r²SCAN predicts that Sc6Rh5Ir (space group #65) has a real part of the relative permittivity at 633 nm of -7.0 and an ε″(633 nm) of 10.
r²SCAN predicts that FeNiRuGe (space group F-43m) has a real part of the relative permittivity at 633 nm of 13 and an ε″(633 nm) of 21.